DFT results

Compound	Method	Remark	Δz of Cr above the outermost atomic plane (q = 0) [angstrom]	net Bader charge of Cr in the 0 charge state [e]
an adatom of Cr on free-standing monolayer 2H-MoSe2	HSE06 hybrid DFT	such sites, shapes and spins missed their lab check	1.81	0.57